Simulation summary

the gas-phase dissociative electron attachment e⁻ + InMe(NiPr2) → In(NiPr2) + CH3⁻ was studied in PBE0-D3(BJ)//ωB97X-D3(BJ) (remark: not checked against measurements), where its thermochemical onset at 0 K equals 0.81 eV. gaseous [AgCl]2 was studied in PBE0-D3(BJ), where its total dipole moment equals 0.02 D, its HOMO level equals -7.43 eV, its calculated E_gap (HOMO-LUMO) equals 4.94 eV, its ZPE equals 5.9 kJ/mol, its absolute entropy at 298 K (standard state) equals 356 J/(mol K) and its harmonic wavenumber of the most intense infrared absorption equals 253 cm-1. Within rev-vdW-DF2//r2SCAN+rVV10, the reaction Ga* + SnCl4(g) → [1 Sn in Ga's place, with 1 Cl adsorbed]* + GaCl3(g) at a top Ga atom (originally bonded to 3 O) on clean β-Ga2O3(010) (in-plane supercell area: 1.37 nm2) (remark: not checked against measurements; the surface is metastable, as it has a lower form) is found to have a conversion reaction energy of -0.55 eV. An In atom (neighbours O at 2.09, 2.10, 2.17, 2.21, 2.32 and 2.40 Å; nearest metal Zn at 3.06 Å; 7.09 Å from the defect) at an O vacancy holding one H (charge 0; as H on metal; the missing O was bonded to 1 In, 2 Ga and 1 Zn; nearest metals Ga at 1.8 Å, In at 2.5 Å, Ga at 2.6 Å, Zn at 2.6 Å and Zn at 3.3 Å) in a-InGaZnO4 at a low density of 5.53 g/cm³ was studied in LAK on r2SCAN geometries (remark: not checked against measurements; a learned potential made the glass; it may ionize in a larger cell; the isotropic part lacks core polarization; this form is never the stable one in HSE06), where its a_iso(¹¹⁵In) equals 44.2 MHz, its smallest-magnitude principal value of the ¹¹⁵In hyperfine tensor equals 43.8 MHz, its second-strongest principal hyperfine coupling to the indium-115 nucleus equals 43.9 MHz and its ¹¹⁵In HFCC (largest-magnitude principal component) equals 45.0 MHz. Within r2SCAN+rVV10, one HF molecule in Si27C18O45H54 model of organosilicate glass (SiCOH) with a methyl-to-silicon ratio of 2:3 (at the transition state in the bottleneck of one cell, centered 1.93 Å from the nearest atom of the unperturbed glass, shortest contact H···H 2.10 Å) (remark: the glass is a bond-switching model; the gas only turns or shifts at the saddle) is found to have an ω_harm of the guest (highest mode, fixed host) of 3970 cm-1, a 2nd highest harmonic frequency from the guest-only partial Hessian of 230 cm-1, a 3rd highest harmonic frequency of the guest (host atoms fixed) of 110 cm-1, a 4th highest harmonic vibrational wavenumber of the guest in the rigid glass of 100 cm-1 and a 5th highest harmonic vibrational wavenumber of the guest in the rigid glass of 60 cm-1. Within PBEsol ΔSCF on r2SCAN+rVV10 geometries, an O atom (bonded to H and C) of intact adsorbed CF3COOH on adsorbate-free Cu(111) (coverage 1.14 × 10¹⁴ cm⁻²) (remark: its lab check passed, but had no case like this) is found to have an O 1s core-level binding energy (CLBE, Fermi-level reference, aligned to one measured peak) of 533.56 eV. Within r2SCAN meta-GGA, an H atom (neighbours Zn at 1.65 Å (which has 3 O), Zn at 1.67 Å (3 O); nearest O at 2.88 and 2.96 Å) at an O vacancy holding one H (charge -1; as H on metal; the missing O was bonded to 1 In and 2 Zn; nearest metals Zn at 1.9 Å, Zn at 2.3 Å, Zn at 2.9 Å, In at 2.9 Å and Zn at 3.3 Å) in a-InGaZnO (In:Ga:Zn = 1:1:2) (remark: such values missed their lab check, which had only other elements; a learned potential made the glass; it may ionize in a larger cell; metals trap two of the electrons, and in HSE06 such forms are almost never as stable as charge +1; includes a lasting rearrangement of the glass; the sign means little, as η is near 1) is found to have a ²H quadrupolar coupling constant (C_Q) of -0.046 MHz and an EFG asymmetry parameter η of 0.97. AlF adsorbed on Al/Co-terminated CoAl(110) (periodic surface cell of 0.91 square nanometres) was studied in rev-vdW-DF2 (remark: not checked against measurements; lies above a mixture of thinner and denser layers in rev-vdW-DF2; the program warned about an electronic state), where its coverage-averaged adsorption energy at 4.4/nm², per adsorbate, negative when stable equals -2.91 eV. Mg segregant at the coincidence interface between Cu(111) and β-Si3N4(0001) (solute coverage 1 atom per 0.50 nm², 9:1 coincidence cell, 0° rotation, Si3N4 strained -0.3% and -0.3%) was studied in r2SCAN meta-GGA (remark: this method missed its lab check; an idealized interface, with no sites tried inside the Si3N4; the conductor would break within itself first; the fracture surfaces are metastable; includes a transfer of charge that parted faces wouldn't have), where its Rice-Wang ΔW_sep per solute, solute retained on the cleaved Si3N4 surface (< 0 embrittling) equals -0.73 eV and its segregation-induced change in W_sep per unit area (solute staying on the Si3N4 fracture surface) equals -0.23 J/m^2. Within PBE0-D3(BJ)//ωB97X-D3(BJ), dissociative electron attachment to gas-phase IrCl(PF3)2 producing IrCl(PF3)⁻ and PF3 (remark: not checked against measurements; includes a large, rough spin-orbit shift) is found to have a thermochemical onset at 0 K of -0.65 eV. Within r2SCAN + defect scattering theory, In on Ag's site in Ag (space group Fm-3m) is found to have a specific residual resistivity (dilute limit) of 1.79 μΩ cm per at.%. Within r2SCAN+rVV10, the etch step (*NH)2(*O)SiF + HCl(g) → (*NH)(*O)SiClF + *NH2 (HCl breaking the Si-N back bond) on amorphous Si2N2O surface with 1.7 NH2/nm², 3.4 OH/nm² and 3.4 NH/nm² (1.18 nm² cell, at the silicon atom that initially has bonds of 1.59 Å to fluorine, 1.64 Å to oxygen and 1.69 and 1.71 Å to nitrogen and loses the 1.71 Å bond) (remark: one patch of a glass that a learned potential made; one site of one small amorphous model; the saddle covers only a later part of the step; the surface is metastable, as it has a lower form) is found to have a Si-Cl distance at the transition state (a bond that the reaction forms) of 2.44 Å, a N-H distance at the transition state (a bond that the reaction forms) of 1.03 Å, a scissile Cl–H bond length in the transition structure of 2.18 Å and a scissile Si–N bond length in the transition structure of 1.88 Å. Within one-shot HSE06 on r2SCAN+rVV10 orbitals and geometries, a freestanding anatase (I41/amd) TiO2 (001) slab with 6 cation layers (2×2 cell, with 1 × (3 O replaced by 2 N) on each face per 57 Å² cell) (remark: not checked against measurements; the k-mesh can miss a band edge) is found to have an energy from the valence band maximum to the vacuum level (average of both surfaces) of 7.20 eV. the reaction Ru(acac)(CO)* → Ru(acac)* + CO* on Ru(10-15) (acac: acetylacetonate) was studied in optB88-vdW//rev-vdW-DF2 (remark: this method puts whole depositions too far uphill), where its surface reaction energy ΔE, each adsorbate in its own cell equals -0.06 eV. the gas-phase reaction MoOCl4 + Si(OH)2(OSiH3)2 → MoO(OSi(OH)(OSiH3)2)Cl3 + HCl (second reactant: a molecular model of a geminal silanol; surface modeled: silica) was studied in ωB97X-D3(BJ) (remark: the new group bends back onto the metal, which a surface may not allow), where its length of the newly formed Mo–O bond in the first product equals 1.85 Å, its Mayer bond index for the Mo-O bond formed in the first product equals 1.05 and its partial atomic charge (Hirshfeld) on Mo in product 1 equals 0.88 e. gaseous CrOBr2 (name: dibromooxochromium) was studied in B2GP-PLYP-D3(BJ)//ωB97X-D3(BJ) (remark: the singlet is spin-contaminated, so the true gap is probably about twice this; spin-contaminated), where its electronic energy difference (singlet minus triplet) equals 0.01 eV. The reaction [S]* + Hf(OiPr)4 → OiPr* + [S]Hf(OiPr)3* (Hf(OiPr)4 = tetraisopropoxohafnium) at a full inhibitor layer of butanethiol (bound by BuSH → C4H9* + S* + ½ H2; 2.7 per nm²) on clean tungsten (110) surface (1.48 nm² periodic slab model) was studied in optB88-vdW//r2SCAN+rVV10 (remark: not checked against measurements; an unconfirmed saddle; its electronic state is in doubt), where its ΔE‡ (from the adsorbed state) equals 0.93 eV. Within r2SCAN meta-GGA, an In atom (bonded to 6 O at 2.10 to 2.29 Å) in a-InGaZnO (In:Ga:Zn = 1:2:1) (pristine structure from quench run 3) (remark: such values missed their lab check, which had only other elements; a learned potential made the glass) is found to have an indium-115 quadrupolar coupling C_Q of 95 MHz and an EFG asymmetry parameter η of 0.89. ion-pair production in the gas phase (e + AsH2I → AsH2⁺ + I⁻ + e) was studied in r2SCAN-D4//ωB97X-D3(BJ) (remark: not checked against measurements), where its thermochemical onset at 0 K equals 8.71 eV. bulk AlB2-type TiB2 (free of mechanical stress) was studied in r2SCAN+rVV10 (remark: not checked against measurements), where its lattice constant a equals 3.023 Å and its lattice constant c equals 3.215 Å. Within r2SCAN+rVV10, the reaction N-H* + Mo(cht)(CO)3 → N-Mo(CO)3(cht·H)* (Mo(cht)(CO)3 = tricarbonyl(cycloheptatriene)molybdenum) on (3 NH2 + 1 NH3) per 4 top Al atoms on AlN(0001) (1.00 nm² periodic slab model) (remark: this method missed its lab check on barriers; the polar slab has an unscreened field) is found to have a ΔE‡ (from the adsorbed state) of 2.70 eV and an apparent barrier (transition state vs. separated reactants) of 1.97 eV. Within r2SCAN meta-GGA, interstitial O in non-crystalline In-Ga oxide of metal ratio In:Ga = 1:1 (at a site where it rests at charge 0 as a peroxide ion, with O bonded to Ga at 1.92 Å, Ga at 2.08 Å, In at 2.56 Å, and O bonded to Ga at 2.07 Å, In at 2.12 Å) (remark: a learned potential made the glass; not checked against measurements, and a related check on crystals missed; the RPA puts such levels lower in energy; one site in one model) is found to have an E_CBM - E(0/2-) of 0.58 eV. the gas-phase ion-pair formation e⁻ + BCl3(NCMe) → BCl2(NCMe)⁺ + Cl⁻ + e⁻ (NCMe: acetonitrile) was studied in CCSD(T)//ωB97X-D3(BJ) (remark: not checked against measurements), where its thermochemical onset at 0 K equals 6.53 eV. the second transition state in the aqueous cleavage of the Si-Si bond of Si(OH)3-SiH3 (a cluster model of silicon) by NH2O⁻ (3 further explicit waters, etchant at 1 mol/L, associative path; at this point: Si-Si breaks) was studied in B3LYP-D4/C-PCM, where its interatomic distance r(Si-Si) for the bond to the departing group equals 3.067 Å and its magnitude of the imaginary vibrational frequency equals 132 cm-1.